Simulation summary

| compound | method | remark | energy at the penetration transition state, referenced to the free atom [eV] | E_TS for penetration vs. adatom on the pristine sheet [eV] |
|---|---|---|---|---|
| W adatom on a free-standing 1H-MoS2 monolayer with a nearest-neighbour S divacancy in the top layer | rev-vdW-DF2 on r2SCAN+rVV10 geometries | the same calculation in r2SCAN+rVV10 missed its lab check | -3.26 | -1.12 |